| formula | space group | case | experimental value | functional | conduction band minimum below the vacuum level [eV] |
|---|---|---|---|---|---|
| trigonal AlGaNP(11-20) | P3m1, trigonal | 5.3 Å thick layer | - | GGA-PBEsol | 4.42 |
| θ-Al2O3(1 0 0) | - | 5.8 Å thick layer | Al2O3 (amorphous): electron affinity = 3 eV | WC | 3.00 |
| orthorhombic ordered In0.5Ga0.5As(1 0 0) | Pmn2_1, orthorhombic | 4.2 Å thick layer | - | GGA-PBEsol | 3.68 |
| wurtzite MgSe(11-20) | P6_3mc, hexagonal | 6.3 Å thick layer | - | HSE06@PBE | 2.99 |
| Mg2Cd2Se3Te | P3m1 | (11-20) surface, 8.8 Å film | - | GGA-PBE | 3.98 |
| orthorhombic As2Ga3P(1 0 0) | Imm2, orthorhombic | 3.9 Å thick layer | - | HSE06@PBE | 3.42 |
| rutile GeO2 | P42/mnm | (100) surface, 4.4 Å film | - | HSE06@PBE | 5.65 |
| Mg4SiGe | P4/mmm | (101) surface, 7.2 Å film | - | GGA-PBE | 2.79 |